Calculated properties

Ag<sub>2</sub>CaSr (#123) by r²SCAN → Ca NQCC (absolute value) 0.503 MHz, highest ν<sub>NQR</sub>(Ca) 0.108 MHz, Ag-site V<sub>zz</sub> -2.88 ×10²¹ V/m², EFG asymmetry parameter η at the Ag site 1
NpHCl<sub>5</sub> (#15) by r²SCAN+rVV10 → H-site V<sub>zz</sub> 0.59 ×10²¹ V/m², EFG asymmetry parameter η at the H site 0.09, H NQCC (absolute value) 0.041 MHz, highest ν<sub>NQR</sub>(H) 0.032 MHz
Mg<sub>2</sub>CaBa<sub>2</sub> (#11) by r²SCAN → Mg–Mg nearest-neighbor distance 3.06 angstrom, shortest Ca–Mg bond length 3.36 angstrom, shortest Ba–Mg bond length 3.61 angstrom
Al<sub>3</sub>Mg<sub>4</sub> (#12) by r²SCAN → perceptual lightness L* 95, CIELAB a* 0.00, color parameter b* -1, CIELAB chroma C* 1